Simulation summary

Within PBEsol, aluminum scandium indium nitride (Al2ScInN4) [I-4m2, No. 119] is found to have a computed bandgap energy of 1.87 eV.

Within SCAN, yttrium scandium aluminum nitride (YScAlN3) [Imm2, No. 44] (at a pressure of 12 GPa) is found to have a computed bandgap energy of 0.85 eV.

Within PBEsol, calcium beryllium arsenide (CaBe2As2) [P-3m1, No. 164] (ε_[0001] = +1%, uniaxial) is found to have a computed bandgap energy of 0.57 eV.

Al4P3As [Pm] was studied in HSE06@PBE, where its computed bandgap energy equals 2.15 eV.